First-principles data

Compound, System, Functional, Remark, Result
flake-C13 adsorbed on Mo(321), "flake-C13: three fused rings of six bare carbon atoms, around one that they share", RPBE//rev-vdW-DF2, the same calculation in rev-vdW-DF2 missed its lab check, formation energy relative to CH₄(g) and H₂(g) 21.36 eV
cyclic CCH(O)CH₂CH₂CCHCH₂CH₂ adsorbed on the Ru(0001) surface, -, RPBE//rev-vdW-DF2, the same calculation in rev-vdW-DF2 missed its lab check, "ΔEf (vs. H₂O(g), CH₄(g), H₂(g)) 10.37 eV"